Simulation summary

According to r2SCAN meta-GGA, Ca3Co4Sn4 (I-43m) has a minimum Co–Sn interatomic distance of 2.47 Å and a minimum Ca–Sn interatomic distance of 3.18 Å.
At the r2SCAN meta-GGA level, GaAu₁₄Pd (Amm2, no. 38) shows a shortest Au–Au distance of 2.85 Å, a minimum Au–Ga interatomic distance of 2.85 Å and a minimum Pd–Au interatomic distance of 2.86 Å.
According to r²SCAN+rVV10, ZrSBr (Pmmn, no. 59) has a minimum Zr–S interatomic distance of 2.54 Å and a minimum Zr–Br interatomic distance of 2.73 Å.
According to r2SCAN meta-GGA, vanadium digermanide (VGe₂) (Fddd, no. 70) has a minimum V–Ge interatomic distance of 2.56 Å.
According to r2SCAN meta-GGA, AuBiOTe (P4/nmm, no. 129) has a minimum Bi–O interatomic distance of 2.36 Å, a shortest Au–Au distance of 2.87 Å and a minimum Au–Te interatomic distance of 2.92 Å.
At the r2SCAN meta-GGA level, AgMg₁₅ (P6̄m2, no. 187) shows a minimum Mg–Ag interatomic distance of 3.06 Å and a shortest Mg–Mg distance of 3.09 Å.
At the r²SCAN+rVV10 level, Ga₂HgPo₄ (I4̄, no. 82) shows a minimum Ga–Po interatomic distance of 2.73 Å and a minimum Hg–Po interatomic distance of 2.91 Å.
At the r2SCAN meta-GGA level, Ti3Fe8Ga (R3m) shows a shortest Fe–Fe distance of 2.39 Å, a minimum Ti–Fe interatomic distance of 2.79 Å and a minimum Fe–Ga interatomic distance of 2.81 Å.
At the r²SCAN+rVV10 level, C20H20Cl2CoN4O10 (P-1) shows a minimum H–O interatomic distance of 0.97 Å, a minimum H–C interatomic distance of 1.08 Å, a minimum N–C interatomic distance of 1.34 Å, a shortest C–C distance of 1.38 Å, a minimum O–Cl interatomic distance of 1.44 Å and a minimum Co–O interatomic distance of 2.01 Å.
At the r2SCAN meta-GGA level, Al₃CoZr (Pnma, no. 62) shows a minimum Co–Al interatomic distance of 2.30 Å and a minimum Zr–Al interatomic distance of 2.88 Å.
At the r²SCAN+rVV10 level, NpAuKS₃ (Cmcm, no. 63) shows a minimum Au–S interatomic distance of 2.40 Å, a minimum Np–S interatomic distance of 2.72 Å and a minimum K–S interatomic distance of 3.19 Å.
According to r²SCAN+rVV10, MgSbO₂Cl (P2₁/m, no. 11) has a minimum Sb–O interatomic distance of 2.00 Å, a minimum Mg–O interatomic distance of 2.07 Å and a minimum Mg–Cl interatomic distance of 2.42 Å.
At the r²SCAN+rVV10 level, ordered Cs₀.₅Li₀.₅InBr₄ (R32, no. 155) shows a minimum In–Br interatomic distance of 2.52 Å, a minimum Li–Br interatomic distance of 2.86 Å and a minimum Cs–Br interatomic distance of 3.91 Å.
At the r2SCAN meta-GGA level, TiHfCSe (P6̄m2, no. 187) shows a minimum Ti–C interatomic distance of 2.22 Å, a minimum Hf–C interatomic distance of 2.27 Å, a minimum Ti–Se interatomic distance of 2.64 Å and a minimum Hf–Se interatomic distance of 2.75 Å.
According to r2SCAN meta-GGA, LaMgPd2P2 (P-3m1) has a minimum Pd–P interatomic distance of 2.42 Å, a minimum Mg–Pd interatomic distance of 2.80 Å and a minimum La–P interatomic distance of 3.08 Å.
According to r2SCAN meta-GGA, Pt₂EuCa₃Si₆ (P6/mmm, no. 191) has a shortest Si–Si distance of 2.36 Å, a minimum Pt–Si interatomic distance of 2.37 Å, a minimum Eu–Si interatomic distance of 3.18 Å and a minimum Ca–Pt interatomic distance of 3.19 Å.
At the r2SCAN meta-GGA level, AuZr2S4 (Fd-3m) shows a minimum Au–S interatomic distance of 2.45 Å and a minimum Zr–S interatomic distance of 2.59 Å.
At the r2SCAN meta-GGA level, Ga₃MnSc₂ (P6₃/mmc, no. 194) shows a minimum Mn–Ga interatomic distance of 2.60 Å and a minimum Sc–Ga interatomic distance of 2.96 Å.
According to r²SCAN+rVV10, Bi₃Pr₅ (P6₃/mcm, no. 193) has a minimum Pr–Bi interatomic distance of 3.23 Å and a shortest Pr–Pr distance of 3.30 Å.
According to r²SCAN+rVV10, IrSb₃S₆ (P2₁/m, no. 11) has a minimum Ir–S interatomic distance of 2.36 Å and a minimum Sb–S interatomic distance of 2.46 Å.
At the r2SCAN meta-GGA level, hcp elemental iron shows a shortest Fe–Fe distance of 2.53 Å.
At the r2SCAN meta-GGA level, RhYSi₃ (I4mm, no. 107) shows a minimum Rh–Si interatomic distance of 2.32 Å and a minimum Y–Si interatomic distance of 3.05 Å.
According to r²SCAN+U, TlWP₂O₈ (P1̄, no. 2) has a minimum P–O interatomic distance of 1.48 Å, a minimum W–O interatomic distance of 1.92 Å and a minimum Tl–O interatomic distance of 3.00 Å.
According to r²SCAN+rVV10, C₁₈H₁₇N₃O (P2₁/m, no. 11) has a minimum H–N interatomic distance of 1.02 Å, a minimum C–H interatomic distance of 1.08 Å, a minimum C–O interatomic distance of 1.24 Å and a minimum C–N interatomic distance of 1.33 Å.